formula, space group, case, theory, remark, result
PH3 adsorbed on a clean amorphous InGaZnO4 surface, -, "molecular adsorption, coverage 0.86 nm⁻²", r2SCAN+rVV10, "one small patch, and a learned potential made the glass", energy cost of deforming the surface to its adsorbed geometry 0.30 eV; adsorbate preparation energy 0.10 eV; ΔE_int of the deformed adsorbate and slab -1.58 eV; Ec^nl contribution to E_ads -0.15 eV; change in zero-point energy upon adsorption 0.09 eV; maximum harmonic frequency of the adsorbate 2509 cm^-1
Al3Li, Pm-3m, "Al on Li's site paired with interstitial Li, lowest such form found", r2SCAN + dilute-defect thermodynamics with r2SCAN vibrations, not checked against measurements, "log₁₀ of the thermal-equilibrium defect concentration per lattice site at 400 °C at exact stoichiometry -15.4; lg cd at thermal equilibrium, 400 °C, +0.2 at.% Al off stoichiometry, cd per lattice site -15.4; lg cd at thermal equilibrium, 400 °C, +0.2 at.% Li off stoichiometry, cd per lattice site -15.4"
zero-bias junction of w-AlN(0001) with Al-terminated CoAl(001) on both sides, -, "single-domain film of 8 cation layers, abrupt interfaces, CsCl-type CoAl coherently strained to the film", r2SCAN+rVV10, this method missed its lab check; includes any change in the interface's bonding, "switching-induced shift of the electron injection barrier (P away from minus toward the electrode) -1.17 eV; Φn(P away from electrode) − Φn(P toward electrode), scaled to a thick film -1.12 eV; effective electrode screening length (λ_eff) -0.037 Å"
"freestanding HfO2 membrane with (010) faces and 6 cation layers, derived from the antipolar orthorhombic Pbca polymorph", -, "indices for (a, b, c) = (10.0, 5.2, 5.0) Å, 2 H2O(ads) per 50 Å² on each side", r2SCAN+rVV10, not checked against measurements, "expansion (+) or contraction (−) of the 1–2 cation layer spacing relative to bulk (numbering starts at the outermost layer, both faces averaged) -1.4 %; expansion (+) or contraction (−) of the 2–3 cation layer spacing relative to bulk (numbering starts at the outermost layer, both faces averaged) 0.4 %; expansion (+) or contraction (−) of the 3–4 cation layer spacing relative to bulk (numbering starts at the outermost layer, both faces averaged) -0.2 %"
gas-phase reaction Al(CH3CH(CH3)O)Cl2 → AlHCl2 + CH3C(CH3)O, -, -, ωB97M-V//PBE0-D3(BJ), not checked against measurements, enthalpy change for the reaction at 298 K 175.7 kJ/mol
"CH3CH(CH3)NC(CH2)NCH(CH3)CH3 adsorbate on CoSi2(111), Si-terminated", -, -, optB88-vdW//rev-vdW-DF2, the same calculation in rev-vdW-DF2 missed its lab check, "formation energy (gas-phase references: CH4, NH3, H2) 5.61 eV"
second intermediate in the aqueous cleavage of the Al-O bond of [Al(OH)3-OSi(OH)3]⁻ (a cluster model of a silicate of Al) by H2O2 (keeping its O-O bond), -, "3 further explicit waters, etchant at 1 mol/L, a path on which the metal first binds the new group; at this point: with the bond whole and a new group other than water on the metal", B3LYP-D4/C-PCM, -, aluminum–oxygen separation along the bond to the leaving group 2.092 Å
Al2O3 on Al0.25Ga0.75N(0001), -, N atom (bonded to 3 Ga at 1.87 to 1.98 Å and 1 Al at 1.94 Å; 3.2 Å from the defect's centre; 6.1 Å into the Al0.25Ga0.75N from the interface at the N face (000-1) of Al0.25Ga0.75N) at an N vacancy (charge +3; 6.1 Å into the Al0.25Ga0.75N from the interface at the N face (000-1) of Al0.25Ga0.75N) in a stack, PBEsol ΔSCF on HSE06 geometries, atoms' shifts narrowly missed their lab check; one small model of the interface; the glass has partly ordered, "XPS binding-energy shift of N 1s from the same atom's defect-free value 1.24 eV; N 1s core-level shift in the initial-state approximation, with respect to the same atom in the absence of the defect 1.37 eV; contribution of final-state screening to the nitrogen 1s XPS shift compared with the same atom without the defect -0.13 eV"